DFT results

We ran DD-PBE0 on HSE06 geometries on vanadium incorporated on the Ga sublattice in beta-Ga2O3 (C2/m) (charge 0, spin 1, on the Ga site with 6 O at a mean 2.00 Å, about Cs symmetry, nucleus: Ga with 4 O at 1.83 to 1.86 Å, 3.34 Å from the atom with the most spin, mean of 2 alike) and found that its ⁶⁹Ga quadrupole coupling constant is 15.9 MHz and its Voronoi atomic spin population ρ is 0.003 electrons. We ran DD-PBE0 on HSE06 geometries on Ca on Ga's site next to a vacancy of N in wurtzite GaN (P63mc) (charge +1, spin 1/2, about Cs symmetry, nucleus: Ga with 4 N at 1.93 to 2.03 Å, 6.27 Å from the atom with the most spin) and found that its ⁶⁹Ga quadrupole coupling constant is 20.0 MHz and its Voronoi atomic spin population ρ is 0.003 electrons.